First-principles data

3C-GaP, Va_Ga-Va_P, charge +1, spin 1/2, about Cs symmetry, nucleus: P with 4 Ga at 2.36 to 2.38 Å, 3.84 Å from the atom with the most spin
functional: DD-PBE0 on HSE06 geometries
remark: the isotropic part lacks core polarization
isotropic ³¹P hyperfine coupling constant: 27.3 MHz
³¹P anisotropic hyperfine coupling constant b (A∥ = a + 2b): 16.5 MHz